Calculated properties

compound, space group, case, theory, result
IrSnBr5, P2_12_12_1, ISPIN = 1, r2SCAN meta-GGA, crystallographic density D_x 4.59 g/cm^3; cohesive energy 3.04 eV atom⁻¹
TcCuO4, P-1, -, r2SCAN meta-GGA, crystallographic density D_x 5.88 g/cm^3; decomposition energy (negative if stable) 22 meV atom⁻¹; cohesive energy 4.85 eV atom⁻¹
Pb3K2O4, P1, -, r2SCAN meta-GGA, crystallographic density D_x 6.31 g/cm^3; decomposition energy (negative if stable) 51 meV atom⁻¹; cohesive energy 3.70 eV atom⁻¹
HgAg3Pd4, Amm2, -, r2SCAN meta-GGA, crystallographic density D_x 12.03 g/cm^3; decomposition energy (negative if stable) 26 meV atom⁻¹; cohesive energy 3.29 eV atom⁻¹; density of states at the Fermi energy 0.37 per eV per atom